First-principles data

At the r2SCAN+rVV10 level, the reaction O-Si(OEt)3* + H2 → O-SiH(OEt)2* + EtOH (co-reactant's ligand exchange; following O-H* + Si(OEt)4 → O-Si(OEt)3* + EtOH; the grafted Si is bonded to one O of the surface) on α-cristobalite SiO2(101) surface with 4.9 single silanol groups/nm² (1.63 nm² cell) shows a zero-point vibrational energy (ZPVE) correction to the barrier from the adsorbed state of 0.07 eV, a ZPE correction to the TS energy (relative to separated reactants) of 0.11 eV, a ZPE correction to the pre-reaction adsorption energy of 0.04 eV and a zero-point contribution to the reaction energy, with reactants and products each at infinite separation of 0.19 eV. According to r2SCAN+rVV10, near-interface V_O, amorphous Al2O3 on 1L WSe2 (4.1 Å into the amorphous Al2O3 from interface 1, at a site bonded to 4 Al, Fermi level at the VBM of monolayer WSe2, against O2 molecules) (remark: one site in one model; not checked against measurements) has an E_f (q = +1) of 5.50 eV and an E_f (q = 0) of 7.01 eV. At the PBEsol ΔSCF on r2SCAN+rVV10 geometries level, a surface Zr atom (bonded to 7 O; 1.6 Å below the adsorbate-free surface's top heavy atom) beside intact adsorbed acetone on hydroxylated monoclinic ZrO2(-111), with 4.5 bridging OH per nm² (coverage 0.75 per nm²) (remark: its lab check passed, but had no case like this; a bond of the surface opens; less sure for a transition metal in a compound) shows a ΔEB(Zr 3d5/2) relative to the substrate line of -0.23 eV. According to HSE06 on r2SCAN geometries, an O atom (bonded to 2 In and 2 Zn; 3.60 Å from the defect) at an O vacancy holding one H (charge -1; as H on metal; the missing O was bonded to 3 In and 1 Zn; nearest metals In at 2.1 Å, In at 2.1 Å, In at 2.4 Å, Zn at 2.4 Å and Zn at 3.0 Å) in amorphous-phase InGaZnO4 (remark: such values missed their lab check; a learned potential made the glass; it may ionize in a larger cell; metals trap two of the electrons, and in HSE06 such forms are almost never as stable as charge +1) has a ¹⁷O quadrupole coupling constant (C_Q) of -2.82 MHz. According to G0W0@ωB97X-D3(BJ)//ωB97X-D3(BJ), gaseous GeCl4(NMe3) (name: tetrachloro(trimethylamine)germanium) has an electron binding energy of occupied level 7, numbered downward from the highest with degenerate levels taken together of 13.9 eV, an electron binding energy of occupied level 8, numbered downward from the highest with degenerate levels taken together of 14.2 eV, an electron binding energy of occupied level 9, numbered downward from the highest with degenerate levels taken together of 14.3 eV, an electron binding energy of occupied level 10, numbered downward from the highest with degenerate levels taken together of 15.1 eV, an electron binding energy of occupied level 11, numbered downward from the highest with degenerate levels taken together of 17.0 eV and an electron binding energy of occupied level 12, numbered downward from the highest with degenerate levels taken together of 17.1 eV. According to LAK on r2SCAN geometries, an O atom (bonded to 3 Ga and 1 Zn; 2.58 Å from the defect) at an O vacancy holding one H (charge +1; as H on metal; the missing O was bonded to 3 Ga; nearest metals Ga at 1.7 Å, Ga at 2.1 Å, Ga at 3.0 Å, Ga at 3.0 Å and Zn at 3.1 Å) in amorphous gallium zinc oxide with an atomic Ga:Zn ratio of 2:1 (remark: such values missed their lab check; a learned potential made the glass; the sign means little, as η is near 1) has a ¹⁷O quadrupole coupling constant (C_Q) of -2.65 MHz. At the rev-vdW-DF2 level, a bilayer of GaSe-type Ga2SSe (Se-Ga-Ga-S from the bottom) on GaS in AbbA CbbC stacking (sites lettered from the bottom, anions in capitals, strained to a common lattice) (remark: not checked against measurements; sensitive to the choice of valence shells) shows an energy relative to AbbA BaaB stacking of 0.58 meV per unit cell and an interlayer separation measured between the facing planes of atoms of 3.181 angstrom. According to HSE06 ΔSCF on r2SCAN+rVV10 geometries, an F atom (bonded to 2 In of the surface; one of 2 alike) of reacted ClF3 (split into Cl (on In and P), 2 × F (on In) and F (on P)) on pristine InP (110) facet (coverage 0.68 per nm²) (remark: not checked against measurements; other products may be lower) has a core-level F 1s binding-energy shift relative to F bonded to Cl in gaseous ClF3, a mean over 3 such atoms of -4.25 eV.